First-principles data

With PBEsol, we obtain for MgPbGe2N4 in Cm, No. 8 a mean distance from the Pb site to its 3 nearest neighbours of 2.358 Å.